DFT results

Formula & Space group & Method & Strongest infrared line wavenumber [cm-1] & I_IR of the strongest band [km/mol] & Total intensity of the IR-active modes [km/mol] & Highest polar LO phonon frequency [cm-1] \\
\hline
K2NaGaP2 & Ibam & r²SCAN+rVV10 and r²SCAN & 240 & 888 & 1850 & 322 \\